First-principles data

## beryllium fluoride in I4̄m2, #119
DFT (r2SCAN) results
E_f: -3.48 eV per atom
measured: BeF2 (phase not stated): formation enthalpy = -1027 kJ/mol (298 K)

## K2Na2TiS4 in P-4
DFT (r2SCAN) results
total magnetic moment per atom: 0.00 μ_B/atom

## Mn₂Cs₃F₉ in C2, #5
r2SCAN+U+rVV10 results
ρ: 4.44 g/cm^3
decomposition energy (negative if stable): 50 meV/atom

## MnMgTe₂ in P3̄m1, #164
hybrid DFT (HSE06) results
band gap narrowing due to parallel spin alignment (HSE06): 0.25 eV
FM-state bandgap (HSE06): 1.03 eV

## FeCs₂F₄ in I4/mmm, #139
r2SCAN+U results
volume per atom: 19.4 Å^3/atom

## NaTaB₂O₆ in R3̄, #148
hybrid DFT (HSE06) results
calculated minimum direct band gap: 6.05 eV
ρ: 4.78 g/cm^3
decomposition energy (negative if stable): 21 meV/atom

## Mo₆K₃O₁₆ in Pmma, #51
DFT (r2SCAN) results
remark: the magnetic order is undecided
maximum atomic magnetic moment μ_max: 0.40 μB
spontaneous magnetization: 0.00 T
unsigned degree of spin polarisation at EF: 0.0 %

## CuLuBaSe₃ in Cmcm, #63
DFT (r2SCAN) results
volume per atom: 25.2 Å^3/atom